Simulation summary

* OH-covered 4H-SiC (0001) face (one OH per topmost silicon atom), O atom (bonded to C and Al; accepting 2 H bonds from O) of intact adsorbed AlMe2(OiPr), coverage 1.02 per nm²: r2SCAN ΔSCF on r2SCAN+rVV10 geometries (remark: not checked against measurements; an idealized termination) core-level O 1s binding-energy shift (relative to O bonded to C and Al in gaseous AlMe2(OiPr)) -0.65 eV, initial-state part of the O 1s shift (relative to O bonded to C and Al in gaseous AlMe2(OiPr)) 0.60 eV, final-state (screening) part of the O 1s shift (relative to O bonded to C and Al in gaseous AlMe2(OiPr)) -1.25 eV
* non-crystalline In-Zn oxide of metal composition In:Zn = 1:2, O atom (of a hydroxyl; neighbours Zn at 2.09 Å (which has 5 O), In at 2.15 Å (5 O), In at 2.16 Å (5 O); H at 0.995 Å; 0.99 Å from the defect) at interstitial H (charge -1; as a hydroxyl; nearest metals Zn at 2.2 Å, Zn at 2.5 Å, Zn at 2.6 Å, In at 2.8 Å and In at 2.9 Å): HSE06 ΔSCF on r2SCAN geometries (remark: a learned potential made the glass; it may ionize in a larger cell; metals trap two of the electrons, and in HSE06 such forms are almost never as stable as charge +1; without the cell's charged background, about 0.2 eV higher per unit of positive charge) core-level O 1s binding-energy shift (relative to its element's mean in the defect-free film) 0.97 eV
* In-Ga-Zn oxide (amorphous, 2:3:1 metal atomic ratio), O atom (neighbours Ga at 1.83 Å (which has 4 O), Ga at 1.87 Å (4 O), In at 2.20 Å (6 O); 3.54 Å from the defect) at interstitial H (charge -1; as H on metal; nearest metals Zn at 1.6 Å, Zn at 1.8 Å, In at 2.6 Å, Ga at 3.1 Å and Ga at 3.4 Å): LAK ΔSCF on r2SCAN geometries (remark: not checked against measurements; a learned potential made the glass; usually not the lowest form at this charge; includes a lasting rearrangement of the glass; without the cell's charged background, about 0.2 eV higher per unit of positive charge) core-level O 1s binding-energy shift (relative to its element's mean in the defect-free film) 0.40 eV
* a-ZrO$_2$/a-Al$_2$O$_3$ stack, O atom (bonded to 3 Zr at 1.99 to 2.12 Å; 2.6 Å from the defect's centre; 1.5 Å into the amorphous ZrO2 from the interface) at an O vacancy (charge +2; 1.9 Å into the amorphous ZrO2 from the interface) in a stack: PBEsol ΔSCF on HSE06 geometries (remark: atoms' shifts narrowly missed their lab check; one small model of the interface; includes a wider rearrangement of the stack; atoms move off their sites; the defect has rebonded away from its first site) core-level O 1s binding-energy shift (relative to the mean line inside the amorphous ZrO2 without the defect) 0.59 eV, initial-state part of the O 1s shift (relative to the mean line inside the amorphous ZrO2 without the defect) 0.36 eV, final-state (screening) part of the O 1s shift (relative to the mean line inside the amorphous ZrO2 without the defect) 0.23 eV
* monoclinic HfO$_2$(001) slab supported on non-crystalline SiO$_2$, O atom (bonded to 1 H at 0.97 Å and 2 Si at 1.71 to 1.76 Å; bonded to the added H; 2.4 Å into the amorphous SiO2 from the interface) at interstitial H (charge +1; 3.3 Å into the amorphous SiO2 from the interface) in a stack: PBEsol ΔSCF on HSE06 geometries (remark: atoms' shifts narrowly missed their lab check; one small model of the interface) core-level O 1s binding-energy shift (relative to the same atom without the defect) 3.83 eV, initial-state part of the O 1s shift (relative to the same atom without the defect) 3.53 eV, final-state (screening) part of the O 1s shift (relative to the same atom without the defect) 0.30 eV
* In-Ga-Zn oxide (amorphous, 10:1:1 metal atomic ratio), O atom (neighbours Ga at 1.87 Å (which has 4 O), Ga at 1.88 Å (4 O), In at 2.07 Å (4 O)), defect-free, quenched sample 6: HSE06 ΔSCF on r2SCAN geometries (remark: not checked against measurements; a learned potential made the glass) core-level O 1s binding-energy shift (relative to its element's mean in the defect-free film) 1.26 eV
* Si(110)–SiO$_2$ interface, added O atom (bonded to 1 H at 0.97 Å and 1 Si at 1.60 Å with an angle of 120°; 4.8 Å into the amorphous SiO2 from the interface) at a Si dangling bond (backed by three O) with added OH (charge 0; 4.5 Å into the amorphous SiO2 from the interface) in a stack: HSE06 ΔSCF (remark: atoms' shifts narrowly missed their lab check; one small model of the interface) core-level O 1s binding-energy shift (relative to the mean line inside the amorphous SiO2 without the defect) -0.38 eV
* amorphous In-Ga-Zn oxide (In:Ga:Zn = 2:1:1), hydroxyl's O at interstitial H (charge -1; with two electrons trapped on metals): LAK ΔSCF on r2SCAN geometries (remark: a learned potential made the glass; without the cell's charged background, about 0.2 eV higher per unit of positive charge; most sites may ionize in a larger cell; some sites aren't minima in HSE06; most sites include a lasting rearrangement of the glass; most sites are probably less stable than at charge +1) core-level O 1s binding-energy shift (relative to its element's mean in the defect-free film, mean over 33 sites) 1.22 eV, core-level O 1s binding-energy shift (relative to its element's mean in the defect-free film, lowest of 33 sites) 0.14 eV, core-level O 1s binding-energy shift (relative to its element's mean in the defect-free film, highest of 33 sites) 2.59 eV, core-level O 1s binding-energy shift (relative to its element's mean in the defect-free film, mean over the 6 sites where it's bonded to 2 In and 1 Zn) 1.29 eV
* a-HfO$_2$/a-InGaZn$_4$O$_7$ stack, O atom (bonded to 3 Zn at 1.97 to 2.08 Å and 1 Hf at 2.12 Å; 2.9 Å from the defect's centre; 0.7 Å into the amorphous InGaZn4O7 from the interface) at an O vacancy (charge +2; 2.7 Å into the amorphous InGaZn4O7 from the interface) in a stack: r2SCAN ΔSCF on HSE06 geometries (remark: atoms' shifts narrowly missed their lab check; one small model of the interface; includes a wider rearrangement of the stack) core-level O 1s binding-energy shift (relative to the same atom without the defect) 0.58 eV
* amorphous In-Ga-Zn oxide (In:Ga:Zn = 1:4:1), O atom (of a hydroxyl; neighbours Ga at 1.93 Å (which has 4 O), In at 2.21 Å (5 O); H at 0.974 Å; 0.97 Å from the defect) at interstitial H (charge +1; as a hydroxyl; nearest metals Ga at 2.4 Å, Ga at 2.6 Å, In at 2.6 Å, Zn at 2.8 Å and In at 3.3 Å): HSE06 ΔSCF on r2SCAN geometries (remark: a learned potential made the glass; includes a lasting rearrangement of the glass; without the cell's charged background, about 0.2 eV higher per unit of positive charge) core-level O 1s binding-energy shift (relative to its element's mean in the defect-free film) 1.66 eV
* non-crystalline In-Zn oxide of metal composition In:Zn = 2:1, O atom (neighbours Zn at 1.96 Å (which has 4 O), Zn at 2.01 Å (4 O), Zn at 2.09 Å (3 O), In at 2.11 Å (5 O); 2.73 Å from the defect) at an O vacancy holding one H (charge -1; as H on metal; the missing O was bonded to 2 In and 2 Zn; nearest metals Zn at 1.8 Å, In at 1.8 Å, Zn at 2.3 Å, In at 2.3 Å and Zn at 3.3 Å): r2SCAN ΔSCF (remark: not checked against measurements; a learned potential made the glass; the structure isn't a minimum in HSE06; it may ionize in a larger cell; metals trap two of the electrons, and in HSE06 such forms are almost never as stable as charge +1; without the cell's charged background, about 0.2 eV higher per unit of positive charge) core-level O 1s binding-energy shift (relative to its element's mean in the defect-free film) 0.08 eV
* hexagonal La2O3 (P-3m1), Hf on La's site next to Hf on La's site, charge +2, on the O site with 4 La at 2.37 to 2.45 Å, atom: O with 2 Hf at 2.22 Å, 4 La at 2.66 to 3.25 Å and 3 O at 2.83 to 2.87 Å, 2.2 Å from the defect: r2SCAN ΔSCF (remark: such values missed their lab check) core-level O 1s binding-energy shift (relative to the same site in the perfect crystal) 0.96 eV, core-level O 1s binding-energy shift (relative to the mean over O's sites in the perfect crystal) 0.70 eV, initial-state part of the O 1s shift (relative to the same site in the perfect crystal) 0.72 eV, final-state (screening) part of the O 1s shift (relative to the same site in the perfect crystal) 0.24 eV
* clean Ru(0001) surface, O atom (bonded to C and Ru; O-C 1.25 Å, O-Ru 2.11 Å) of intact adsorbed Ru(acac)3, coverage 0.63 per nm²: PBEsol ΔSCF on r2SCAN+rVV10 geometries (remark: not checked against measurements; partly dissociated, with a bond stretched by over 18%) core-level O 1s binding-energy shift (relative to O bonded to 2 H in gaseous H2O, after adding the adsorbate-free surface's work function) -3.67 eV
* non-crystalline In-Zn oxide of metal composition In:Zn = 5:1, O atom (neighbours In at 2.11 Å (which has 5 O), In at 2.12 Å (5 O), In at 2.23 Å (6 O), In at 2.27 Å (6 O); 3.8 Å from the defect) at an O vacancy (charge +2; the missing O was bonded to 3 In; nearest metals In at 1.9 Å, In at 2.1 Å, In at 3.0 Å, In at 3.6 Å and In at 3.7 Å): LAK ΔSCF on r2SCAN geometries (remark: not checked against measurements; a learned potential made the glass; includes a lasting rearrangement of the glass; without the cell's charged background, about 0.2 eV higher per unit of positive charge) core-level O 1s binding-energy shift (relative to its element's mean in the defect-free film) -0.12 eV
* m-ZrO$_2$, $\mathrm{Ge_{Zr}}$-$\mathrm{La_{Zr}}$ complex, charge -1, atom: O with 1 Ge at 1.83 Å, 1 Zr at 2.14 Å and 1 La at 2.34 Å, 1.8 Å from the defect: r2SCAN ΔSCF (remark: such values missed their lab check) core-level O 1s binding-energy shift (relative to the same site in the perfect crystal) -0.22 eV, core-level O 1s binding-energy shift (relative to the mean over O's sites in the perfect crystal) -0.44 eV, initial-state part of the O 1s shift (relative to the same site in the perfect crystal) -0.30 eV, final-state (screening) part of the O 1s shift (relative to the same site in the perfect crystal) 0.08 eV
* metal–insulator–metal stack of o-Hf$_{0.5}$Zr$_{0.5}$O$_2$ and two W(001) contacts, enriched in oxygen by 6.0 atoms per nm², O atom (bonded to 2 W at 1.99 to 2.11 Å and 1 Hf at 2.04 Å; 2.9 Å from the defect's centre; 1.3 Å outside the electrode's outer plane that the polarization points away from) at N on O's site (1.3 Å outside the electrode's outer plane that the polarization points away from) in a stack: r2SCAN ΔSCF (remark: atoms' shifts narrowly missed their lab check; one small model of the interface; the stack has a lower, rebuilt form) core-level O 1s binding-energy shift (relative to the same atom without the defect) -0.13 eV
* amorphous Al2O3 with 7.2 OH per nm², O atom (bonded to H and P; donating an H bond to O) of intact adsorbed BuPO3H2, coverage 0.45 per nm²: r2SCAN ΔSCF on r2SCAN+rVV10 geometries (remark: not checked against measurements; one small patch, and a learned potential made the glass; the surface is metastable, as it has a lower form) core-level O 1s binding-energy shift (relative to O bonded to H and P in gaseous BuPO3H2) -1.49 eV, initial-state part of the O 1s shift (relative to O bonded to H and P in gaseous BuPO3H2) -0.26 eV, final-state (screening) part of the O 1s shift (relative to O bonded to H and P in gaseous BuPO3H2) -1.23 eV
* amorphous In-Ga-Zn oxide (In:Ga:Zn = 2:1:2), hydroxyl's O at interstitial H (charge -1; with two electrons trapped on metals): r2SCAN ΔSCF (remark: a learned potential made the glass; without the cell's charged background, about 0.2 eV higher per unit of positive charge; most sites may ionize in a larger cell; some sites aren't minima in HSE06; most sites include a lasting rearrangement of the glass; most sites are probably less stable than at charge +1) core-level O 1s binding-energy shift (relative to its element's mean in the defect-free film, mean over 30 sites) 0.95 eV, core-level O 1s binding-energy shift (relative to its element's mean in the defect-free film, lowest of 30 sites) 0.00 eV, core-level O 1s binding-energy shift (relative to its element's mean in the defect-free film, highest of 30 sites) 1.73 eV, core-level O 1s binding-energy shift (relative to its element's mean in the defect-free film, mean over the 3 sites where it's bonded to 2 In) 0.91 eV, core-level O 1s binding-energy shift (relative to its element's mean in the defect-free film, mean over the 3 sites where it's bonded to 2 In and 1 Ga) 1.38 eV, core-level O 1s binding-energy shift (relative to its element's mean in the defect-free film, mean over the 7 sites where it's bonded to 2 In and 1 Zn) 0.77 eV
* non-crystalline In-Ga oxide of metal composition In:Ga = 2:1, O atom (neighbours Ga at 1.85 Å (which has 4 O), In at 2.14 Å (5 O), In at 2.32 Å (6 O), In at 2.33 Å (6 O)), defect-free, quenched sample 6: HSE06 ΔSCF on r2SCAN geometries (remark: not checked against measurements; a learned potential made the glass) core-level O 1s binding-energy shift (relative to its element's mean in the defect-free film) 0.18 eV
* In-Ga-Zn oxide (amorphous, 1:3:6 metal atomic ratio), O atom (neighbours Ga at 1.80 Å (which has 4 O), Zn at 1.92 Å (4 O), Zn at 1.94 Å (2 O); 3.05 Å from the defect) at an O vacancy holding one H (charge -1; as H on metal; the missing O was bonded to 1 Ga and 3 Zn; nearest metals Zn at 1.5 Å, Ga at 1.7 Å, Zn at 2.0 Å, Zn at 2.3 Å and Ga at 3.5 Å): r2SCAN ΔSCF (remark: not checked against measurements; a learned potential made the glass; metals trap two of the electrons, and in HSE06 such forms are almost never as stable as charge +1; without the cell's charged background, about 0.2 eV higher per unit of positive charge) core-level O 1s binding-energy shift (relative to its element's mean in the defect-free film) -0.47 eV
* single-layer MoS$_2$ with an amorphous HfO$_2$ overlayer, O atom (bonded to 3 Hf at 1.97 to 2.20 Å; 2.1 Å from the defect's centre; 3.3 Å into the amorphous HfO2 from the interface) at an O vacancy (charge 0; 4.2 Å into the amorphous HfO2 from the interface) in a stack: HSE06 ΔSCF on HSE06+D3(BJ) geometries (remark: atoms' shifts narrowly missed their lab check; one small model of the interface) core-level O 1s binding-energy shift (relative to the same atom without the defect) 0.38 eV
* a-HfO$_2$/a-Al$_2$O$_3$ stack, O atom (bonded to 2 Al at 1.77 to 1.78 Å and 1 Hf at 2.04 Å; 3.7 Å from the defect's centre; 1.0 Å into the amorphous Al2O3 from the interface) at interstitial H (charge +1; 0.7 Å into the amorphous HfO2 from the interface) in a stack: r2SCAN ΔSCF on HSE06 geometries (remark: atoms' shifts narrowly missed their lab check; one small model of the interface; includes a wider rearrangement of the stack) core-level O 1s binding-energy shift (relative to the same atom without the defect) 0.10 eV
* hydroxylated wurtzite ZnO(10$\bar{1}$0) slab with surface densities of 3.0 terminal OH, 3.0 bridging OH and 3.0 H$_2$O per nm², O atom (in ClMoO2; bonded to Mo; one of 2 alike) of reacted MoO2Cl2 (split into ClHMoO3 (with OH from the slab, with no bond to the surface) and Cl (on Zn)), coverage 0.75 per nm²: PBEsol ΔSCF on r2SCAN+rVV10 geometries (remark: not checked against measurements; other products may be lower; less sure, as electrons probably drifted into a level that the hole pulls down) core-level O 1s binding-energy shift (relative to O bonded to Mo in gaseous MoO2Cl2) -2.37 eV
* low-density a-InGaZnO$_4$ model with ρ = 5.53 g·cm⁻³, O atom (neighbours Zn at 1.92 Å (which has 3 O), In at 2.07 Å (6 O), In at 2.14 Å (4 O); 2.65 Å from the defect) at an O vacancy with one H 2.2 Å away (charge -1; as H on metal; the missing O was bonded to 2 In and 1 Ga; the metals nearest to the vacant site are In at 1.4 Å, In at 1.9 Å, Ga at 2.9 Å, Zn at 3.0 Å and Ga at 3.1 Å): LAK ΔSCF on r2SCAN geometries (remark: not checked against measurements; a learned potential made the glass; it may ionize in a larger cell; metals trap two of the electrons, and in HSE06 such forms are almost never as stable as charge +1; without the cell's charged background, about 0.2 eV higher per unit of positive charge) core-level O 1s binding-energy shift (relative to its element's mean in the defect-free film) -1.01 eV